{"compound": "the reaction SiHN(CH3)2* → SiN(CH3)2* + H* on Mo(110)", "method": "r²SCAN+rVV10//rev-vdW-DF2", "remark": "not checked against measurements", "reaction energy (each species adsorbed separately) [eV]": -0.43}
{"compound": "Sr/Ti co-doped zinc-blende GaN (8.33% Sr and 8.33% Ti, as fractions of cation sites)", "system": "zero stress, one Ga40Sr4Ti4N48 special quasirandom structure (SQS)", "method": "r²SCAN+rVV10", "effective coordination number of Ga": 4.0, "mean bond length of Ga [Å]": 1.955, "effective coordination number of Ti": 3.9, "mean bond length of Ti [Å]": 1.928, "effective coordination number of Sr": 4.0, "mean bond length of Sr [Å]": 2.374}